Calculated properties

Within r²SCAN+rVV10, C17H11BCl2F2N2O2 (No. 2) is found to have an O 2p orbital occupancy per atom of 4.4, an oxygen 2p band centre (filled states only, valence band top at zero) of -4.20 eV, a N 2p orbital occupancy per atom of 3.6, a nitrogen 2p band centre (filled states only, valence band top at zero) of -5.83 eV, a Cl 3p orbital occupancy per atom of 5.0 and a chlorine 3p band centre (filled states only, valence band top at zero) of -3.80 eV.

Within r²SCAN shifted to the HSE06 gap, Li2YNpF8 (I-4) is found to have a direct absorption onset at α = 1 μm⁻¹ of 4.17 eV, a calculated offset of the absorption onset above the band gap of 0.11 eV, a direct absorption onset at α = 10 μm⁻¹ of 5.79 eV, a linear absorption coefficient (direct transitions, 589 nm) of 0.00 per μm and a maximum theoretical PV efficiency for a 0.5-micrometer-thick absorber (direct absorption only) of 0.0 %.

Within DFT-r2SCAN, Tl2BaCdF6 (No. 14) is found to have a cadmium electric field gradient (V_zz) of 2.68 ×10²¹ V/m² and a Cd-site field-gradient asymmetry parameter of 0.83.

Within r²SCAN+rVV10, Sr8SbAs5 (No. 82) is found to have an antimony electric field gradient (V_zz) of 4.00 ×10²¹ V/m², a Sb-site field-gradient asymmetry parameter of 0.00, a magnitude of C_Q(Sb) of 52.5 MHz and a maximum antimony nuclear quadrupole resonance (NQR) frequency of 15.7 MHz.

Mg3InSn (P21/m) was studied in DFT-r2SCAN, where its worst-axis resistivity scaling figure of merit ρ_0 × λ equals 20.4 ×10⁻¹⁶ Ω m².

Within r²SCAN+rVV10, CsLiBr2 (No. 129) is found to have a m_h (∥ ab) of 0.59 m_e.

Sc2Ni4Pd2B (No. 123) was studied in DFT-r2SCAN, where its plasma frequency ω_p equals 2.79 eV, its square root of the mean-square Fermi velocity equals 2.63 ×10⁵ m/s, its electrical resistivity times electron MFP equals 18.3 ×10⁻¹⁶ Ω m², its smallest principal plasma frequency equals 1.82 eV, its largest principal plasma frequency equals 3.17 eV and its product of bulk resistivity and mean free path (ρ_0λ) along the optimal axis equals 14.5 ×10⁻¹⁶ Ω m².

Within r²SCAN+rVV10, C10H18O2 (C2) is found to have an avg. Bader vol. (C) of 8.5 Å³, an avg. Bader vol. (H) of 6.2 Å³ and an avg. Bader vol. (O) of 15.8 Å³.

Within DFT-r2SCAN, MgNiAl5 (No. 123) is found to have an unscreened Drude plasma energy of 6.33 eV, a lowest principal unscreened plasma frequency of 5.87 eV, a lowest plasmon energy of 15.74 eV, a localised surface plasmon Q factor (−ε_1/ε_2) for 633 nm light of 0.51, an α_s (opaque sample) of 28 % and a T_lum (film thickness 10 nm) of 13 %.

Within DFT-r2SCAN, Fe2NiPt9 (No. 123) is found to have a Fe 3d orbital occupancy per atom of 6.4, a barycentre of the filled part of the Fe 3d band referenced to the Fermi energy of -4.12 eV, a Ni 3d orbital occupancy per atom of 8.7, a barycentre of the filled part of the Ni 3d band referenced to the Fermi energy of -1.72 eV, a Pt 5d orbital occupancy per atom of 9.0 and a barycentre of the filled part of the Pt 5d band referenced to the Fermi energy of -3.68 eV.

Within DFT-r2SCAN, MgHf3Ir4 (R-3m) is found to have a lightness in the CIE L*a*b* color space of 70, a CIE a* of 5, a b* (CIELAB color) of 5 and a chroma in the CIE L*a*b* colour space of 7.

TlAuS2 (No. 127) was studied in r²SCAN+rVV10, where its reflectance at a wavelength of 450 nm equals 35 %, its reflectance at a wavelength of 550 nm equals 37 %, its reflectance at a wavelength of 633 nm equals 37 % and its reflectance at a wavelength of 650 nm equals 37 %.

nickelskutterudite (NiAs3) was studied in DFT-r2SCAN, where its formation energy from the elements equals -0.19 eV/atom.

Eu2ZnAl7 (P4mm) was studied in DFT-r2SCAN, where its Al 3p orbital occupancy per atom equals 2.2 and its barycentre of the filled part of the Al 3p band referenced to the Fermi energy equals -3.32 eV.

Na5AmO6 (No. 12) was studied in r²SCAN shifted to the HSE06 gap + spin-orbit coupling, where its n(0) equals 1.86, its clamped-ion dielectric permittivity ε(∞) equals 3.45, its refractive index at a wavelength of 589 nm equals 1.91, its long-wavelength Δn equals 0.009, its birefringence at 589 nm equals 0.011 and its Abbe coefficient equals 25.

La3Ir3Zn2 (Cmcm) was studied in DFT-r2SCAN, where its ε″ (interband, 3 eV) equals 15 and its ε″ (interband, 5 eV) equals 6.9.